formula & space group & system & method & result \\
\hline
Na2BeB2O5 & C2/c & electrons & r2SCAN + spin-orbit coupling & highest power factor over relaxation time (300 K) 3.2 ×10¹⁰ W/(m K² s); highest power factor over relaxation time (600 K) 8.8 ×10¹⁰ W/(m K² s); highest power factor over relaxation time (900 K) 16 ×10¹⁰ W/(m K² s) \\
InTe (indium monotelluride) & P6_3/mmc & - & HSE06 hybrid DFT & electronic permittivity 8.07; refractive index 2.84; birefringence 0.167; reflectance below the gap 0.230; electronic polarisability 12.0 Å³ per formula unit \\